Calculated properties

The N_{i}-Nb_{Hf} complex in monoclinic hafnium oxide (P2_1/c) (q = -1, S = 1/2, approximately C1 symmetry) was studied in PBEsol on HSE06 geometries (remark: this charge is never the stable one), where its total spin population on the Hf atoms equals 0.07 electrons, its total spin population on the N atoms equals 0.03 electrons, its total spin population on the Nb atoms equals 0.71 electrons and its total spin population on the O atoms equals 0.19 electrons.